DFT results

HSE06 on r²SCAN geometries predicts that As on Si's site at the Si core of the basal 90° Shockley partial in CSi in P6_3mc, No. 186 (4H polytype, Burgers vector 1/3⟨1-100⟩, line along ⟨11-20⟩, glide plane (0001), core structure: glide set, with the single-period reconstruction, one defect per 12.3 Å of line) (remark: not checked against measurements) has a most stable charge state (at the core, Fermi level at mid-gap) of 1 e, a most stable charge state (in the bulk, Fermi level at mid-gap) of 1 e, a transition level above the bulk valence band (+1/0, at the core) of 1.82 eV and a transition level above the bulk valence band (0/-1, at the core) of 2.04 eV.
r²SCAN+rVV10 on r²SCAN geometries predicts that an extra Pd atom in hydrogenated amorphous silicon nitride (SiN:H) with 20% H (Fermi level at mid-gap) (remark: not checked against measurements; the glass is a bond-switching model; the guest binds to a flaw of the glass in some cells) has a most stable charge state of 0.00 e.
r²SCAN+rVV10 on r²SCAN geometries gives interstitial Ag in amorphous ZrSiO4 (EF at midgap) (remark: not checked against measurements; a learned potential made the glass) a most stable charge state of 1 e.
HSE06 on r²SCAN geometries predicts that In on B's site at the B core of the 30° Shockley partial in AsB in F-43m, No. 216 (Burgers vector 1/6⟨112⟩, line along ⟨110⟩, glide plane (111), core structure: glide set, with its core atoms paired along the line, one defect per 13.5 Å of line) (remark: not checked against measurements) has a most stable charge state (at the core, Fermi level at mid-gap) of 0.00 e and a most stable charge state (in the bulk, Fermi level at mid-gap) of 0.00 e.